formula & symmetry & case & theory & result \\
\hline
CaY₂ZrO₆ & R3 & Lu-on-Y substitution (site 2 of 2), 1 in 8 & r2SCAN & lattice constant a 5.701 Å; unit cell dimension c 14.92 Å; average bond length at the dopant site (6 nearest neighbors) 2.255 Å; relative change in mean atomic volume -0.417 % \\
α-triphosphorus pentanitride & C2/c & O-on-N substitution (site 2 of 3), 1 in 20 & HSE06 & lattice constant a 8.172 Å; b-axis length 5.893 Å; unit cell dimension c 9.092 Å; average bond length at the dopant site (2 nearest neighbors) 1.645 Å; relative change in mean atomic volume 0.759 % \\
Al₄TeSe₂S & P3m1 & I-on-S substitution, 1 in 4 & rev-vdW-DF2 & lattice constant a 3.841 Å; unit cell dimension c 16.57 Å; relative change in mean atomic volume 2.665 % \\
CsKAgSb & P2₁/m & - & r2SCAN & lattice constant a 6.467 Å; b-axis length 6.428 Å; unit cell dimension c 7.647 Å \\